## protolytic ligand substitution of Ti(CH3)Cl3(g) with HN(CH3)2(g) that produces Ti(N(CH3)2)Cl3(g) and releases CH4(g)
ωB97X-D3(BJ) results
Ti-C distance (reacting bond in the first reactant): 2.01 Å
Ti-C Mayer bond order (reacting bond in the first reactant): 1.20
Hirshfeld charge on the Ti in the first reactant: 0.45 e
H-N distance (reacting bond in the second reactant): 1.01 Å
H-N Mayer bond order (reacting bond in the second reactant): 0.98